isolated Ta adatom on strained W(110) (in-plane ε$_{xx}$ = ε$_{yy}$ = −1.5%)
functional: r²SCAN+rVV10
distance to the nearest W atom (at its lowest site): 2.52 Å
height above the clean surface's outermost atom (at its lowest site): 1.94 Å
Bader charge (at its lowest site): 0.32 e
magnitude of its Hirshfeld spin moment (at its lowest site): 0.00 μB